DFT results

10H-ZnS, -1.5% (11-20) biaxial strain / r2SCAN / static dielectric constant 8.3; vs lab value: unstrained ZnS (cubic, F-43m): static permittivity = 8.4
Cs2CdGeS4 [I-4, #82] / AM05 / hole effective mass (harmonic mean over directions) 1.682 m_e
ordered In0.6Al0.4P0.8Sb0.2 [Imm2, #44] / PET-OMat-S (machine-learned potential) / G_H 31.30 GPa / VRH-averaged elastic modulus E 80.04 GPa / Poisson's ratio (Voigt–Reuss–Hill average) 0.278 / estimated Vickers hardness (empirical correlation) 4.727 GPa / longitudinal acoustic velocity (polycrystalline average) 4.954 km/s / polycrystalline transverse sound velocity 2.745 km/s
ordered Sc0.5In0.25Al0.25N [P4mm, #99] / HSE06 / atomic volume 11.0 A^3/atom